{"formula": "c-BN", "case": "Si_B center, charge 0, spin 1/2, about C3v symmetry, nucleus: B with 4 N at 1.54 to 1.58 Å, 2.62 Å from the atom with the most spin, mean of 3 alike", "xc": "hybrid DFT (HSE06)", "remark": "this charge is never the stable one; the cell is far too small for this state; in a test radical the isotropic part was over 25% off the all-electron value", "smallest-magnitude ¹¹B A-tensor principal component [MHz]": -0.52, "middle ¹¹B hyperfine tensor eigenvalue (ordered by magnitude) [MHz]": -0.60, "largest-magnitude principal value of the ¹¹B hyperfine tensor [MHz]": 1.41, "core-polarization contribution to the ¹¹B isotropic hyperfine coupling constant [MHz]": -0.80}